{"formula": "alpha-quartz silicon(IV) oxide", "case": "V(Si) defect, spin state with total moment 0 μB for defect charge 0 and 1 μB for defect charge -1, metastable form of the defect at charge 0", "xc": "HSE06", "remark": "may be a broken-symmetry spin state; one charge is never the lowest (negative U); one vibration describes it poorly; such values missed their lab check", "Huang-Rhys parameter for charge state 0, from the relaxed geometry of charge state -1": 100, "effective mode energy in charge state 0, one-dimensional 0/-1 configuration coordinate [meV]": 17, "Huang-Rhys parameter for charge state -1, from the relaxed geometry of charge state 0": 45, "effective mode energy in charge state -1, one-dimensional 0/-1 configuration coordinate [meV]": 28, "luminescence band width at 0 K for capture of a hole by the defect with charge -1 [eV]": 0.56}
{"formula": "beta-trisilicon tetranitride", "sg": "P6_3/m, no. 176", "case": "O(N) defect, N site with Si coordination number 3 and average bond distance 1.73 Å, supercell moment 0 μB for charge +1, 1 μB for charge 0", "xc": "HISS", "remark": "one charge is never the lowest (negative U); one vibration describes it poorly; such values missed their lab check", "Huang-Rhys parameter for charge state +1, from the relaxed geometry of charge state 0": 46, "effective mode energy in charge state +1, one-dimensional +1/0 configuration coordinate [meV]": 60, "effective mode energy in charge state 0, one-dimensional +1/0 configuration coordinate [meV]": 40, "luminescence band width at 0 K for capture of a hole by the defect with charge 0 [eV]": 0.58}
{"formula": "monoclinic hafnium(IV) oxide", "case": "Co(i) defect, net spin moment: 0 μB for charge -1, 1 μB for charge -2", "xc": "HISS", "remark": "a lower electronic state was found; one charge is never the lowest (negative U); one vibration describes it poorly; such values missed their lab check", "Huang-Rhys parameter for charge state -1, from the relaxed geometry of charge state -2": 74, "effective mode energy in charge state -1, one-dimensional -1/-2 configuration coordinate [meV]": 39, "effective mode energy in charge state -2, one-dimensional -1/-2 configuration coordinate [meV]": 26}